Calculated properties

Task: estimate the HSE06+BSE result for AlNO4 (No. 4).
Answer: binding energy E_b of the lowest-energy direct exciton 1.908 eV, energy of the first bright exciton 6.494 eV and index of refraction n at a wavelength of 589 nm accounting for electron-hole attraction 1.677